DFT results

Formula  Space group  Theory  Result
La$_4$IrPd  No. 15  r²SCAN  4d-projected electron count per Pd site in the occupied bands 9.2; occupied Pd 4d band center relative to the Fermi level -3.69 eV
Y$_2$Ni$_3$AlSi$_4$  No. 115  r²SCAN  3p-projected electron count per Si site in the occupied bands 3.0; occupied Si 3p band center relative to the Fermi level -3.83 eV